Calculated properties

gas-phase silyl group transfer between SiCl(CH3)3 and Si2H6 producing CH3Si(CH3)2SiH3 and SiH3Cl; transition-state theory with Eckart tunneling on PW6B95-D3(BJ)//ωB97X-D3(BJ) (remark: not checked against measurements); log10 rate constant (cm3 molecule-1 s-1, 100 °C, high-P limit): -49.5; log10 rate constant (cm3 molecule-1 s-1, 200 °C, high-P limit): -42.2; log10 rate constant (cm3 molecule-1 s-1, 300 °C, high-P limit): -37.4; log10 rate constant (cm3 molecule-1 s-1, 400 °C, high-P limit): -34.0
the reaction CCCCC* → CCCC* + C* on Si-terminated tetragonal WSi2(112); harmonic transition-state theory on r2SCAN+rVV10//rev-vdW-DF2 (remark: the same calculation in rev-vdW-DF2 missed its lab check on barriers; the surface itself rearranges; the saddle has no imaginary mode on a rigid slab); log10 k_fwd (s⁻¹) at 200 °C: -6.6; log10 k_fwd (s⁻¹) at 300 °C: -3.1; log10 k_fwd (s⁻¹) at 400 °C: -0.6; base-10 logarithm of the per-site reverse rate constant in s⁻¹ at 300 °C and unit coverages: 4.8
a-In–Ga–Zn–O with cation ratio In:Ga:Zn = 1:1:4, O atom (bonded to 1 Ga and 3 Zn at 1.85 to 2.05 Å), quenched, defect-free, sample ID 1; LAK on r2SCAN geometries (remark: such values missed their lab check; a learned potential made the glass); C_Q(¹⁷O): -2.27 MHz
initially bare Ge(100), with buckled dimers (p(2×2)), after adsorbing 0.8 O per nm², removal of one surface atom as Ge(g), 1.28 nm² cell; RPBE//r2SCAN+rVV10 (remark: not checked against measurements; a rebuilt layer, which a real surface needn't reach; an upper bound); removal energy of the most easily removed site found, with surface species providing any ligands: 3.38 eV
4H-SiC(0001), otherwise H-terminated, reaction BH3(g) → BH2* + H* (dissociative adsorption) at two neighbouring top atoms (bare Si and bare Si), 0.98 nm² surface cell; ωB97M-V//r2SCAN+rVV10 (remark: not checked against measurements; its electronic state is in doubt); reaction energy ΔE, separated reactants → product: -3.29 eV
M-phase (P21/c) Hf0.5Zr0.5O2 (111) film with 5 layers of metal ions and vacuum on both sides, alternating Hf and Zr planes, 2 H2O adsorbed per 49 Å² cell on each surface; r2SCAN+rVV10 (remark: not checked against measurements; sensitive to the arrangement of H); average bond length d of OH with 1 cation neighbor on the higher-vacuum-level side: 2.10 angstrom; mean q_Bader of OH bound to 1 cation (face with higher E_vac): -0.68 e; ⟨d(OH–cation)⟩ for OH shared by 2 cations (higher-vacuum-level surface): 2.13 angstrom; avg. Bader charge of 2-fold cation-coordinated OH on the slab face with higher E_vac: -0.67 e; average bond length d of H2O with 1 cation neighbor on the higher-vacuum-level side: 2.22 angstrom; mean q_Bader of H2O bound to 1 cation (face with higher E_vac): 0.00 e
gaseous IrCp(PF3), name: (cyclopentadienyl)(trifluorophosphine)iridium; ωB97M-V//ωB97X-D3(BJ) (remark: a ground state's spin is unsure); Ir 5d weight in the hole orbital created by vertical ionization: 33 %; C 2p weight in the hole orbital created by vertical ionization: 30 %; Ir 6s weight in the hole orbital created by vertical ionization: 25 %; P 3p weight in the hole orbital created by vertical ionization: 4 %; hole-orbital weight outside the occupied free-atom shells (vertical ionization): 6 %; rms radius of the hole orbital for vertical ionization: 1.9 angstrom
Cl-loss channel forming SiO(OH)⁻ in DEA to gaseous SiOCl(OH); PBE0-D3(BJ)//ωB97X-D3(BJ) (remark: not checked against measurements); 0 K thermochemical limit for the reaction: 1.99 eV